DFT results

ruthenium metal (Ru) in P63/mmc, substitutional Al-S pair (both on Ru sites), 96-site cell, d_pair = 3.02 Å, site-to-site distance 2.65 Å, 2 host neighbors in common / PBEsol on rescaled r2SCAN geometries (remark: the same calculation in r2SCAN missed its lab check on indium's pairs in Cu and Ag; the interaction reaches far, so further shells and periodic images may matter) / binding energy of the complex (positive if association is favoured): 0.334 eV